Simulation summary

Within r²SCAN, rhombohedral Al5As2Sb3 [#166] (-1% equibiaxial strain in (11-20)) is found to have an electronic density of states near the Fermi level (within about 0.2 eV) of 0.379 states/eV per atom, a ΔE vs. the undeformed cell of 1.497 meV per atom and a mean in-plane stress σ∥ (positive = tensile) of -1.172 GPa.

Within PBEsol, AuCu [R-3m] is found to have an electronic density of states near the Fermi level (within about 0.2 eV) of 0.308 states/eV per atom, an average band velocity magnitude at EF of 11.09 10⁵ m/s and a relative total energy (I41/amd phase taken as zero) of 57.97 meV per atom.

Within PBEsol+SOC, cubic HfAuCuZn [#216] is found to have an electronic density of states near the Fermi level (within about 0.2 eV) of 0.371 states/eV per atom.

Within r²SCAN, tetragonal LaPd4Ag2 [#139] is found to have an electronic density of states near the Fermi level (within about 0.2 eV) of 0.397 states/eV per atom.

Within rev-vdW-DF2, hexagonal HfTiSi [#189] is found to have an electronic density of states near the Fermi level (within about 0.2 eV) of 0.559 states/eV per atom.

orthorhombic RuSi [#71] was studied in HISS, where its electronic density of states near the Fermi level (within about 0.2 eV) equals 0.259 states/eV per atom and its average band velocity magnitude at EF equals 6.563 10⁵ m/s.

Within r²SCAN, tetragonal Hf2Ti2O [#123] (+2% [110] uniaxial strain, lateral dimensions fixed) is found to have an electronic density of states near the Fermi level (within about 0.2 eV) of 0.711 states/eV per atom, a ΔE vs. the undeformed cell of 5.233 meV per atom and a uniaxial stress (+ tensile, − compressive) of 5.112 GPa.

Within r²SCAN, orthorhombic MgRuSn [#47] is found to have an electronic density of states near the Fermi level (within about 0.2 eV) of 0.433 states/eV per atom and an average band velocity magnitude at EF of 6.959 10⁵ m/s.